First-principles data

Compound; Case; Functional; Remark; Onset of the O K-edge absorption (where the cross-section reaches 0.25 Mb, with 1 eV broadening, calibrated to ZnO's measured peak, mean over 33 sites) [eV]; Onset of the O K-edge absorption (where the cross-section reaches 0.25 Mb, with 1 eV broadening, calibrated to ZnO's measured peak, lowest of 33 sites) [eV]; Onset of the O K-edge absorption (where the cross-section reaches 0.25 Mb, with 1 eV broadening, calibrated to ZnO's measured peak, highest of 33 sites) [eV]; Scatter (1σ) of the onset of the O K-edge absorption (over 33 sites) [eV]; Onset of the O K-edge absorption (where the cross-section reaches 0.25 Mb, with 1 eV broadening, calibrated to ZnO's measured peak, mean over the 4 sites where it's bonded to 1 Ga and 1 Zn) [eV]; Onset of the O K-edge absorption (where the cross-section reaches 0.25 Mb, with 1 eV broadening, calibrated to ZnO's measured peak, mean over the 4 sites where it's bonded to 2 In) [eV]
InGaZnO4 (amorphous, low density, 4.75 g/cm³); hydroxyl's O at interstitial H (charge +1); LAK with a full core hole on r²SCAN geometries; "such values missed their lab check; a learned potential made the glass; some sites aren't minima in HSE06; some sites include a lasting rearrangement of the glass"; 533.35; 532.19; 534.16; 0.43; 533.47; 532.74